anatase TiO2, Al_Ti defect, most stable configuration of each charge state | DFT (r2SCAN) (remark: not checked against measurements) | relaxation volume of the defect with charge -1, electron chemical potential at the VBM -4.2 Å3 | relaxation volume (charge state -1, electron reservoir at the CBM) -3.6 Å3 | slope of defect formation energy vs. (001) biaxial tensile strain, charge state -1, Fermi level at VBM -12 meV/% | strain derivative of the defect formation energy under uniaxial tension along [100], charge state -1, Fermi level at the VBM -5 meV/%
zinc-blende InP, P_i defect, most stable configuration of each charge state | hybrid DFT (HSE06) | Ω_rel at q = 0 23.1 Å3 | lowest (most negative or least positive) strain derivative of the formation energy among defect orientations, (001) biaxial tension, q = 0 -106 meV/% | max. slope of formation energy vs. (001) biaxial tensile strain across orientational variants of the defect, charge 0 -67 meV/% | minimum ∂E_form/∂ε over orientations, uniaxial tension along [110] with lateral relaxation, charge state 0 -81 meV/% | maximum ∂E_form/∂ε over orientations, uniaxial tension along [110] with lateral relaxation, charge state 0 4 meV/%